First-principles data

| crystal | symmetry | theory | result |
|---|---|---|---|
| K2La2SnS6 | C2/m | r²SCAN+rVV10 | occupation n_3p per K atom 6.0; centre of gravity of the occupied K 3p states with respect to the top of the valence band -12.59 eV; occupation n_5d per La atom 1.7; occupation n_4f per La atom 0.2; centre of gravity of the occupied La 4f states with respect to the top of the valence band -0.62 eV; occupation n_5s per Sn atom 1.2 |
| MnCr2TaO8 | Cmmm | r²SCAN+U | theoretical direct band gap 0.27 eV; theoretical SOC-corrected band gap 0.21 eV |
| Ca2CrTaO6 | P21/m | r²SCAN+U | hole effective mass along [010] 5.4 m0; m*h (∥ [10−1]) 14 m0; effective mass of holes at an angle of 2° to [101] 27 m0 |
| Mg7Cu2Ga2 | C2/m | r2SCAN meta-GGA | formation energy -0.1 eV/atom |